Formula; Space group; System; Method; Remark; Result
monoclinic HfO2; P21/c; F on O's site next to Nb on Hf's site, charge +1, spin 1/2, on the O site with 3 Hf at a mean 2.08 Å, about C1 symmetry, nucleus: Hf with 7 O at 2.04 to 2.25 Å, 3.56 Å from the atom with the most spin; DD-PBE0 on HSE06 geometries; "hardly checked against measurements for such a metal; the isotropic part lacks core polarization"; "A_iso(¹⁷⁷Hf) 8.44 MHz; dipolar ¹⁷⁷Hf hyperfine coupling constant T (A∥ = a_iso + 2T) 0.44 MHz"
a-SiO₂ (4.1 OH/nm²); -; "etch step (*O)Si(OH)3 + H2O(g) + H2O(g) → *OH + H2O(g) + Si(OH)4(g) (H2O breaking the last Si-O back bond, with a second H2O as the proton's relay; once the site has reacted with 2 H2O), at the Si atom initially coordinated to four O atoms at 1.62, 1.63, 1.63 and 1.63 Å, breaking the 1.63 Å bond, 1.45 nm² supercell"; r2SCAN+rVV10; "one patch of a glass that a learned potential made; one site of one small amorphous model; the surface is metastable, as it has a lower form"; "highest occupied level of the slab relative to the vacuum level before reaction -7.85 eV; LUMO level of the slab before the etch step (E_vac = 0) -1.60 eV; vacuum-aligned highest occupied level of the product slab, free of gaseous products -7.95 eV; lowest unoccupied eigenvalue of the reacted slab, referenced to the vacuum level, with no gas-phase products present -1.70 eV"
zinc-blende GaAs; F4̄3m, no. 216; point defect Nᵢ, spin state with total moment 0 μB for defect charge +1 and 1 μB for defect charge 0, metastable form of the defect at charge +1; r²SCAN; "one charge would lose its carrier to a band; such values missed their lab check"; "relaxation energy in charge state +1, from the equilibrium geometry of charge state 0 0.05 eV; dimensionless Huang–Rhys coupling constant S for the defect relaxing in charge state +1 from its charge 0 geometry 2.6; effective phonon energy ħΩ in charge state +1, along the +1/0 configuration coordinate 18 meV; relaxation energy in charge state 0, from the equilibrium geometry of charge state +1 0.06 eV; dimensionless Huang–Rhys coupling constant S for the defect relaxing in charge state 0 from its charge +1 geometry 2.8; effective phonon energy ħΩ in charge state 0, along the +1/0 configuration coordinate 20 meV"
Ru impurity at the Mo(110)/bcc-Ta(110) coincidence-site-lattice interface; -; solute coverage 1 atom per 0.63 nm², 9:8 coincidence cell, 19.5° rotation, Ta strained 1.1% and 1.1%; GGA-PBEsol; "the same calculation in r2SCAN missed its lab check; an idealized interface, with no sites tried inside the Ta; an atom of the conductor has entered the other material"; ΔW_sep per solute atom (Rice-Wang), solute on the Mo fracture surface, negative for embrittlement -0.03 eV
fluorinated beta-Ga₂O₃(010), 11.6 F/nm²; -; reaction Ga(dmae)3* → Ga vacancy + Ga(dmae)3(g) (dmae = 2-dimethylaminoethoxide) at a top Ga atom (originally bonded to 3 F and 2 O), lateral cell area of 1.37 nm²; ωB97M-V//r2SCAN+rVV10; "not checked against measurements; a state may be metastable; crowded by its periodic images; the surface is metastable, as it has a lower form"; E_des(etch product) 7.00 eV
F-terminated Si(100)-(2×1) (one F per dimer atom); -; "C atom (in C6H18N3Sn; bonded to 3 H and N; one of 6 alike) of reacted Sn(NMe2)4 (split into C6H18FN3Sn (with F from the slab, with no bond to the surface) and C2H6N (on Si)), at a coverage of 0.85/nm²"; r2SCAN+rVV10; other products may be lower; "d_min(C–H) 1.09 angstrom; maximum bond distance r_max(C–H) 1.10 angstrom; bond length d(C-N) 1.46 angstrom; height above the topmost non-hydrogen atom of the adsorbate-free surface 3.2 angstrom"
4H-SiC; -; Sc(Si)-Si(C), 4H polytype, charge 0, spin 1/2, on the quasi-cubic site of C and the quasi-cubic site of Si, about C3v symmetry, nucleus: C with 3 Si at 1.82 to 1.86 Å and 1 Sc at 2.07 Å, 3.22 Å from the atom with the most spin, mean of 3 alike; DD-PBE0 on HSE06 geometries; -; "isotropic HFCC for ¹³C 6.84 MHz; dipolar ¹³C hyperfine coupling constant T (A∥ = a_iso + 2T) 3.27 MHz; net spin within the atom's Voronoi cell 0.031 electrons"
antipolar orthorhombic (Pbca) HfO2 with Ca on 6.25% of the cation sites and Nb on 12.5% of the cation sites; -; stress-free, one quasi-random Hf26Nb4Ca2O64 cell; HSE06 on r2SCAN+rVV10 geometries; not checked against measurements; relative energy with respect to the ferroelectric Pca2_1 phase -8.6 meV per formula unit
ZrC; Fm3̄m, no. 225; interstitial Rh (Rhᵢ) diffusion; r²SCAN; not checked against measurements; "E_m (3D) 1.40 eV; solution energy at the highest saddle point, relative to bulk Rh 7.73 eV; true interstitial energy above the ground-state configuration on a host lattice site 0.82 eV; interstitial migration energy E_m along a path that never takes a substitutional site 0.58 eV"
TaN; P-62m; Zn migration by the interstitial mechanism; PBEsol on r2SCAN geometries; not checked against measurements; "migration energy along [001] 2.52 eV; E_m (3D) 2.96 eV; true interstitial energy above the ground-state configuration on a host lattice site 1.29 eV; interstitial migration energy E_m along a path that never takes a substitutional site 1.24 eV"
gas-phase dissociation Zr(NHMe)(NMe2)3 → Zr(NHMe)(NMe2)2 + NMe2; -; -; PBE0-D3(BJ)//ωB97X-D3(BJ); not checked against measurements; bond dissociation energy (BDE) at 0 K 3.59 eV
ZnF₂(110) with an extra ZnF₂ formula unit; -; reaction Zn(HCOO)* + F* → ZnF(HCOO)(g) at the added Zn atom (originally bonded to 5 F), lateral cell area of 1.65 nm²; HSE06-D3(BJ)//r2SCAN+rVV10; not checked against measurements; E_des(etch product) 2.60 eV
gas-phase TS for protolytic formation of Ti(OH)₄ from Ti(OH)₃F and H₂O with release of HF; -; on the singlet potential energy surface; ωB97X-D3(BJ); -; "forming H–F bond length 1.15 angstrom; MBO(H···F) for the bond being formed 0.47"
amorphous GaZnO_x (Ga/Zn = 1/5); -; Zn atom (bonded to 4 O at 1.94 to 2.07 Å), pristine structure from quench run 6; HSE06 on r2SCAN geometries; "such values missed their lab check; a learned potential made the glass; the sign means little, as η is near 1"; ⁶⁷Zn C_Q -16.6 MHz
hydroxylated Al₂O₃(0001) of the α phase, with 5.1 terminal and 5.1 bridging OH groups per nm²; -; reaction O-H* + AlCl3 → O-AlCl2* + HCl (first ligand exchange), periodic cell with a 1.37 nm² cross section; r2SCAN+rVV10; -; final length of the Al-O bond formed in the reaction 1.81 angstrom
elementary step Ir(CH₂CHCH₂)(CO)₃* + H* → Ir(CO)₃* + CH₃CHCH₂* on Ir(100); -; -; harmonic transition-state theory on RPBE//rev-vdW-DF2; only an estimate, as no saddle converged; "lg(k_f/s⁻¹) at 200 °C, site-normalised, unit coverages 4.8; lg(k_f/s⁻¹) at 300 °C, site-normalised, unit coverages 6.2; lg(k_f/s⁻¹) at 400 °C, site-normalised, unit coverages 7.2; lg(k_rev/s⁻¹) at 300 °C, site-normalised, unit coverages 3.9"
HfO2/SiO2 on Si0.5Ge0.5(001) strained to Si; -; "O atom (bonded to 2 Si at 1.63 to 1.66 Å with an angle of 142°; 3.4 Å from the defect's centre; 1.0 Å into the amorphous SiO2 from the Si0.5Ge0.5/SiO2 interface at the channel's upper face) at a Si dangling bond (backed by two Si and one Ge) (charge 0; spin moment 1 μB; 0.6 Å into the Si0.5Ge0.5 from the Si0.5Ge0.5/SiO2 interface at the channel's upper face) in a stack"; HSE; "one small model of the interface; the alloy is an ordered stand-in"; ground-state intrinsic atomic orbital (IAO) charge on the oxygen atom -0.90 e
CoCp2 adsorbed on bare GaN(10-10); -; adsorbed without dissociation, 1.01/nm²; r2SCAN+rVV10; "not checked against measurements; partly dissociated, with a bond stretched by over 18%"; ΔE_ads (negative means binding) -1.55 eV
beta-Si₃N₄; P6₃/m, no. 176; point defect Rhᵢ, charge +1, spin 1, about S6 symmetry, nucleus: Rh with 6 N at 2.46 Å and 6 Si at 2.81 Å, part of the defect and with the most spin; r2SCAN on HSE06 geometries; -; net spin within the atom's Voronoi cell 1.599 electrons